Calculations on Ni_ad on free-standing ML 2H-WS2 with HSE06 hybrid DFT (remark: such sites, shapes and spins missed their lab check) yield a height of the Ni atom above the sheet's outer atomic plane (charge 0) of 0.97 Å and a Bader charge of the Ni atom (charge 0) of 0.29 e.